Q: What does r²SCAN give for cadmium-doped 4H-SiC (P6_3mc) with [Cd_C] = 7.6×10²⁰ cm⁻³ (1.56% of that sublattice) (periodic array of neutral dopants, site beside 4 Si (hexagonal), at the undoped r2SCAN lattice, site symmetry 3m, no spin-orbit coupling) (remark: not checked against measurements)?
A: The theoretical VBM-referenced mean energy of the in-gap impurity band (IB) for majority spin is 1.60 eV, the theoretical lower edge of the majority-spin in-gap impurity band relative to the VBM is 1.36 eV, the theoretical energy from the top of the valence band to the top of the majority-spin impurity band within the bandgap is 1.87 eV, the in-gap impurity band filling (majority spin) is 100 %, the Cd-projected weight of the in-gap impurity band (majority spin) is 29 % and the projection of the spin-up (majority) in-gap impurity band onto the atoms adjacent to Cd is 28 %.